{"compound": "tetragonal thallous fluoride(102) surface", "space_group": "P4/nmm, no. 129", "method": "r2SCAN", "surface energy σ [J/m^2]": 0.14}
{"compound": "rhombohedral ordered Sn0.5Ge0.5Se(10-14) surface", "space_group": "R3m, no. 160", "method": "r2SCAN+rVV10", "surface energy σ [J/m^2]": 0.32}
{"compound": "monoclinic La2 O6 Ru1 V1(11-2) surface", "space_group": "P2_1/c, no. 14", "method": "r2SCAN", "surface energy σ [J/m^2]": 1.35}
{"compound": "Y5ZrN6", "space_group": "P63/mmc", "system": "(10-13) surface", "method": "r2SCAN", "surface energy σ [J/m^2]": 2.17}
{"compound": "rhombohedral Al1 B1 N1 P1(01-12) surface", "space_group": "R3m, no. 160", "method": "r2SCAN+rVV10", "surface energy σ [J/m^2]": 1.99}
{"compound": "orthorhombic As2 Ba1 Ni1(001) surface", "space_group": "Cmcm, no. 63", "system": "spin-unpolarized", "method": "r2SCAN", "surface energy σ [J/m^2]": 0.59}
{"compound": "orthorhombic Ba2 Bi1 In1 Se5(010) surface", "space_group": "Pnma, no. 62", "method": "r2SCAN+rVV10", "surface energy σ [J/m^2]": 0.44}
{"compound": "orthorhombic Hf2 N2 O1(111) surface", "space_group": "Ibca, no. 73", "method": "r2SCAN", "surface energy σ [J/m^2]": 1.44}